- amorphous Al2O3 with 7.2 OH per nm², reaction Ru(cymene)(chd) → Ru(cymene)* + chd (Ru(cymene)(chd) = (1,3-cyclohexadiene)(p-cymene)ruthenium), 1.11 nm² cell: rev-vdW-DF2//r2SCAN+rVV10 (remark: r2SCAN+rVV10 missed its lab check on barriers; a lower path may exist; crowded by its periodic images; includes a surface proton's move; one patch of a glass that a learned potential made; the products lie above the transition state; the saddle may be that of another motion; the slab has a lower form) energy barrier with respect to the adsorbed state 1.42 eV
- HCHO(a) → HCO(a) + H(a) on the Ir(111) facet: rev-vdW-DF2 (remark: this method missed its lab check; the saddle is mainly another motion than the bond's breaking) activation energy from the adsorbed reactant 0.18 eV, transition-state energy relative to the gas-phase reactant -0.89 eV
- PtCu3 (Pm-3m): LAK (remark: not checked against measurements) AFS (sum of spin-up and spin-down) 34.8 Å⁻², average Fermi velocity 8.60 ×10⁵ m/s, density of states at the Fermi level 0.382 states/(eV atom)
- slab model of the monoclinic HfO2 (-111) surface (P21/c, free-standing, 6 cation layers), bare, doped with 1 Si for Hf per 44 Å² cell, dopants in the second cation layer: one-shot HSE06 on r2SCAN+rVV10 orbitals and geometries (remark: not checked against measurements) silicon doping energy ΔE for film + SiO2 (α-cristobalite) → doped film + HfO2 (monoclinic) 2.261 eV per Si
- gaseous AlC5H12N, the monomer of Al2(C5H10N)2H4 (C5H10N has SMILES C1CC[N-]CC1), from the crystal with space group P21/c, 2 formula units per primitive cell: rev-vdW-DF2 molecular dipole moment 1.29 D, lowest normal-mode frequency (harmonic) 92 cm⁻¹
- PH3/Co(0001): rev-vdW-DF2 (remark: this method missed its lab check; some starts fell apart, so it may be short-lived) adsorption energy (negative values indicate binding) -1.33 eV
- AlN (wurtzite), Be content 4.17% and Hf content 4.17% of cation sites, σ = 0, single SQS configuration, Al44Be2Hf2N48: r2SCAN meta-GGA ε11^S (static, ⊥ c) 8.22, c-axis static dielectric constant, strain-clamped 9.86
- gaseous WO(SiH2F)F3: ωB97X-D3(BJ) molecular dipole moment 1.09 D
- the gas-phase dissociation InH(OMe)⁺ → InH⁺ + OCH3: ωB97M-V//ωB97X-D3(BJ) (remark: not checked against measurements) fragmentation energy at 0 K 2.81 eV
- gas-phase protolysis Cu(hfac)(vtms) + HCl → Cu(vtms)Cl + Hhfac, Hhfac: hexafluoroacetylacetone (enol), hfac: hexafluoroacetylacetonate, vtms: vinyltrimethylsilane, SiC5H12: ωB97M-V//ωB97X-D3(BJ) Eckart tunnelling correction κ for the highest-energy TS at 100 °C 1, Eckart tunnelling correction κ for the highest-energy TS at 200 °C 1, Eckart tunnelling correction κ for the highest-energy TS at 300 °C 1, Eckart tunnelling correction κ for the highest-energy TS at 400 °C 1
- Na at an Ta site in a-Ta2N, mean value over the sites sampled: r2SCAN meta-GGA (remark: not checked against measurements; a learned potential made the glass; other atoms move most in some hops; some hops end in hardly any well; only 1 site gave a value; sites were chosen for an easy hop of the host's atom) energy barrier for hopping into an adjacent Ta vacancy 0.52 eV
- amorphous SiO2 with 4.1 OH/nm², reaction O-H* + MoO2Cl2 → O-MoO2Cl* + HCl at a full inhibitor layer of (3-aminopropyl)triethoxysilane (bound by APTES + H* → SiC7H18NO2* + C2H6O; 1.4 per nm²), cell footprint 1.45 nm², gas pressure set to 10 Pa: transition-state theory on HSE06-D3(BJ)//r2SCAN+rVV10 (remark: not checked against measurements; an unconfirmed saddle; one patch of a glass that a learned potential made; the separated products may be too high; the slab has a lower form; with estimated vibrations) log10 of the net rate per site in s⁻¹ at 250 °C, ignoring competing reactions -2.3, log10 of the net rate per site in s⁻¹ at 400 °C, ignoring competing reactions -2.1, log10 of the net rate per site in s⁻¹ at 550 °C, ignoring competing reactions -1.9
- substitutional F at the O site in a-InGaZnO with In:Ga:Zn = 2:1:3, on the oxygen site formerly bound to gallium at 1.86 Å, zinc at 1.99 and 2.07 Å and indium at 2.24 Å: HISS (remark: a learned potential made the glass; not checked against measurements; one site in one model) energy of the oxygen vacancy filling reaction with half a molecule of F2 (defect charge 0 unfilled and +1 filled, Fermi level at the conduction band minimum, negative if favoured) -3.54 eV
- one Mn atom on free-standing monolayer 1T-HfS2 with two S vacancies, one in each face and as close as they can be: rev-vdW-DF2 on r2SCAN+rVV10 geometries (remark: not checked against measurements) energy barrier for passing through the monolayer from the landing site 1.55 eV
- ferroelectric lithium metatantalate, Mo-on-Ta substitution: DD-RSH-CAM (remark: this charge state isn't settled) nearest-neighbour Mo–O distance, charge state -2 2.06 Å, Mo displacement from the ideal lattice site, charge state -2 0.09 Å, nearest-neighbour Mo–O distance, charge state -3 2.06 Å, Mo displacement from the ideal lattice site, charge state -3 0.09 Å
- splitting of the silicon–chlorine bond of SiH(SiH3)2–Cl (a cluster mimicking silicon etched with a halogen) by solvent water with assistance from HF, 3 additional explicit water molecules, 1 M etchant, associative mechanism: PBE0-D3(BJ)/SMD//B3LYP-D4 (remark: this method missed its lab check; no saddle was found, so a constrained structure stands in for it) ΔG_TS1 relative to the sum of the isolated reactants (Si–O bond making, T = 25 °C) 38.9 kJ mol⁻¹
- Si(001)-(2×1):H at −3.0% in-plane strain, neutral Pb atom on Si's site, simulation cell of area 2.22 nm²: r2SCAN+rVV10 (remark: its k-points omit Γ, so the gap may be too wide) highest occupied level of the slab (with Pb in the fourth atomic layer (between the dimer rows), relative to vacuum) -4.86 eV, lowest unoccupied level of the slab (with Pb in the fourth atomic layer (between the dimer rows), relative to vacuum) -3.75 eV, highest occupied level of the slab (with Pb in the fourth atomic layer (under a dimer row), relative to vacuum) -4.87 eV, lowest unoccupied level of the slab (with Pb in the fourth atomic layer (under a dimer row), relative to vacuum) -3.76 eV
- an isolated pair of neutral Ca and Nb atoms, lowest electronic state found, relative to the separate atoms: scalar-relativistic r2SCAN (remark: not checked against measurements) V(r = 0.25 Å) 8723.7 eV, V(r = 0.3 Å) 5767.9 eV, V(r = 0.35 Å) 3998.0 eV, V(r = 0.4 Å) 2759.3 eV, V(r = 0.45 Å) 1970.1 eV, V(r = 0.5 Å) 1453.2 eV
- Sn adatom on substrate-free graphene with a 5/7-ring tilt grain boundary of misorientation 21.8°: r2SCAN+rVV10 (remark: not checked against measurements) energy barrier for passing through the monolayer from the landing site 7.68 eV
- amorphous oxide of In and Zn in the atomic ratio 5:1, In atom (bonded to 6 O at 2.16 to 2.35 Å), quenched sample no. 2, free of defects: HSE06 on r2SCAN geometries (remark: such values missed their lab check, which had only other elements; a learned potential made the glass) C_Q(¹¹⁵In) 150 MHz
- gaseous HfCl(NMe2), name: chloro(dimethylamido)hafnium: r2SCAN-D4//ωB97X-D3(BJ) (remark: not checked against measurements) vertical detachment energy of the anion 0.80 eV
- Cu2O (Pn-3m), Cr on Cu's site: HSE06 hybrid DFT nearest-neighbour Cr–O distance, charge state +1 1.93 Å, Cr displacement from the ideal lattice site, charge state +1 0.00 Å, nearest-neighbour Cr–O distance, charge state 0 1.95 Å, Cr displacement from the ideal lattice site, charge state 0 0.00 Å
- gas-phase reaction MoOCl4 + HOSiH2OSiH2OH → Mo(OSiH2OSiH2OH)(OH)Cl4, second reactant: a molecular model of a pair of neighbouring silanols; surface modeled: silica: ωB97X-D3(BJ) (ωB97X-V for some structures) ΔS‡ (298 K, 1 bar, singlet path, vs. separated reactants) -190.4 J/(mol K), ΔE_ZPE (singlet TS minus separated reactants) -6.2 kJ mol⁻¹
- gaseous MnBr(CO)4, name: bromotetracarbonylmanganese: binary-encounter-Bethe (BEB) theory on Hartree-Fock orbitals with an ωB97M-V threshold (remark: not checked against measurements; its ionization threshold is unsure; Hartree-Fock's electronic state may differ from DFT's) electron-impact total ionization cross section (TICS) at 70 eV 16.0 Å², electron-impact total ionization cross section (TICS) at 100 eV 16.4 Å², electron-impact total ionization cross section (TICS) at 200 eV 14.1 Å², electron-impact total ionization cross section (TICS) at 500 eV 8.86 Å², electron-impact total ionization cross section (TICS) at 1000 eV 5.54 Å²